{"formula": "alpha-MoO3", "sg": "Pnma", "case": "Ag substituting for Mo, 12.5% Ag", "xc": "r2SCAN+rVV10", "unit cell dimension a [Å]": 13.76, "b [Å]": 3.720, "length of lattice vector c [Å]": 3.912, "mean distance between the dopant and its 4 nearest neighbours [Å]": 1.992, "change in cell volume per atom [%]": 1.209}
{"formula": "Sr2Pt2Sb3As", "sg": "Amm2", "xc": "PET-OMat-S (machine-learned potential)", "modulus of rigidity (Hill average) [GPa]": 19.48, "Young's modulus E in the Hill approximation [GPa]": 53.02, "highest zone-center phonon frequency of the computed cell [cm⁻¹]": 174.1, "polycrystalline Poisson's ratio ν (Hill average)": 0.361, "longitudinal wave velocity of the polycrystalline aggregate [km/s]": 3.352, "polycrystalline transverse sound velocity [km/s]": 1.564}
{"formula": "Ag2Bi2O2SSe", "sg": "P4mm", "case": "phosphorus at the selenium position, 1/4 substitution", "xc": "optB88-vdW", "remark": "doubtful: it includes the strain energy of another functional's geometry", "substitutional energy [eV]": 1.73}
{"formula": "ordered MoS1.75Te0.25", "sg": "P3m1", "case": "indium at the molybdenum position (site 4 of 4), 1/12 substitution", "xc": "r2SCAN+D3(BJ)", "remark": "doubtful", "net spin magnetization integrated over the cell [μ_B]": 0.191, "maximum site-projected spin moment [μ_B]": 0.040}
{"formula": "WMoS2Te2", "sg": "P21/m", "case": "iodine at the sulfur position (next to 3 W), 1/8 substitution", "xc": "r2SCAN+D3(BJ)", "unit cell dimension a [Å]": 6.109, "b [Å]": 3.330, "length of lattice vector c [Å]": 14.09, "mean distance between the dopant and its 3 nearest neighbours [Å]": 2.838, "change in cell volume per atom [%]": 1.728}
{"formula": "UCuBi2", "sg": "P4/nmm", "case": "(100) surface, 9.0 Å film", "xc": "hybrid DFT (HSE06)", "remark": "not the ground state", "calculated band gap Eg [eV]": 0.00}
{"formula": "CdCN2", "sg": "R-3m", "case": "Ru substituting for Cd, 1 in 8", "xc": "DFT (r2SCAN)", "unit cell dimension a [Å]": 3.503, "length of lattice vector c [Å]": 14.46, "mean distance between the dopant and its 6 nearest neighbours [Å]": 2.172, "change in cell volume per atom [%]": -3.076}
{"formula": "AsS2", "case": "sheet", "xc": "DFT (r2SCAN)", "IP [eV]": 5.72}
{"formula": "ordered Hf0.75Ti0.25Al2", "sg": "R3m", "case": "niobium at the hafnium position (next to 12 Al, 1 Hf and 3 Ti), 1/12 substitution", "xc": "hybrid DFT (HSE06)", "density of states within about 0.4 eV of the Fermi energy [states/eV per atom]": 0.307}
{"formula": "ordered HfSe1.75Te0.25", "sg": "P3m1", "case": "arsenic at the selenium position (site 6 of 7), 1/21 substitution", "xc": "MACE-MPA-0 (machine-learned potential)", "remark": "doubtful: it includes the strain energy of another functional's geometry", "substitutional energy [eV]": 1.97}
{"formula": "MgI2", "sg": "P3m1", "case": "isolated sheet, layer number N = 1", "xc": "r2SCAN+D3(BJ)", "CBM effective mass [m_0]": 0.39}
{"formula": "Fe2Co5Ni2Si", "sg": "P4/mmm", "xc": "DFT-PBEsol", "average volume per atom [Å3/atom]": 10.5}